DFT results

When an atomically thin sheet of orthorhombic MgSn2O3 (Cmc21, no. 36) (2-layer-thick film) is calculated with PBE+D3(BJ), the cleaving energy is 0.35 J m⁻². We ran LAK on a cubic PtSnS(001) slab (P213, no. 198) (slab thickness = 12.2 Å) (remark: doubtful: it includes the strain energy of another functional's geometry) and found that its E_surf is 0.92 J m⁻². When a substitutional lead impurity at the antimony site (6-fold site) in monoclinic CaSb2 (P21/m, no. 11) (substituted fraction x = 1/16) is calculated with r2SCAN, the density of electronic states g(E) within roughly 0.4 eV on either side of the Fermi level is 0.214 states/eV per atom. When HfSeTe (P3m1) is calculated with LDA, the density of electronic states g(E) within roughly 0.4 eV on either side of the Fermi level is 0.235 states/eV per atom.